DFT results

Formula	Space group	Theory	Remark	ω_max(Γ) [cm-1]
tetragonal Ti₄Co₅Cu	P4/mmm, tetragonal	EAM (force field)	doubtful: it relaxed to a cell whose proportions differ from the given one's by over 8%; without LO-TO splitting	282